Computed values

Na6CSe (space group P-6m2) by PBEsol -> formation energy from the elements 0.2 eV atom⁻¹
cubic PbZrO3 (space group Pm-3m) by PBE -> formation energy from the elements -2.5 eV atom⁻¹
Hf2Ti3VN6 (space group Cm) by WC (remark: doubtful: it includes the strain energy of another functional's geometry) -> formation energy from the elements -1.8 eV atom⁻¹
In8NiTm2 (space group #123) by PBE -> formation energy from the elements -0.3 eV atom⁻¹
H2CdSnO4 (space group Pm) by PBEsol -> formation energy from the elements -1.4 eV atom⁻¹
MgSnO2 (space group P4/nmm) by rev-vdW-DF2 -> formation energy from the elements -2.0 eV atom⁻¹
AlGaPd8Y2 (space group #65) by PBE (remark: doubtful: it includes the strain energy of another functional's geometry) -> formation energy from the elements -0.8 eV atom⁻¹
Al3In2Sc3N8 (space group #8), Cm ordering, 50% unlike pairs by LDA (remark: doubtful: it includes the strain energy of another functional's geometry) -> formation energy from the elements -1.4 eV atom⁻¹
Pt5Fe4Mn (space group #10) by PBEsol (remark: not the ground state) -> formation energy from the elements -0.2 eV atom⁻¹
BiGaInI (space group #186) by AM05 (remark: doubtful: it includes the strain energy of another functional's geometry) -> formation energy from the elements -0.1 eV atom⁻¹
ordered GaSe0.75S0.25 (space group #156) by rev-vdW-DF2 -> formation energy from the elements -0.6 eV atom⁻¹
Pb7S5Te2 (space group #12) by PBEsol -> formation energy from the elements -0.5 eV atom⁻¹
SnHfS3Se (space group #156) by r2SCAN+D3(BJ) -> formation energy from the elements -1.2 eV atom⁻¹
AuPF4 (space group #65) by PET-MAD-S 1.6+D3(BJ) (machine-learned potential) -> formation energy from the elements -1.3 eV atom⁻¹
FeBi2AlO6 (space group #12) by PBEsol -> formation energy from the elements -1.7 eV atom⁻¹
TaInC2 (space group #186) by SCAN (remark: doubtful: it includes the strain energy of another functional's geometry) -> formation energy from the elements 0.4 eV atom⁻¹